Calculated properties

compound & symmetry & case & method & result \\
\hline
orthorhombic ZrAs$_2$ & Pnma, #62 & - & r²SCAN & average DOS within approximately ±0.4 eV of the Fermi level 0.160 states/eV per atom \\
orthorhombic CdZn$_3$O$_4$ & Amm2, #38 & - & WC & bulk modulus K 138 GPa \\
monoclinic Ti$_2$Nb$_3$N$_5$ & C2/m, #12 & +2% uniaxial strain along [100] & GGA-PBEsol & average volume per atom 10.1 Å³ per atom \\
monoclinic BaCaZr$_2$O$_6$ & Pm, #6 & - & LDA & average volume per atom 14.1 Å³ per atom \\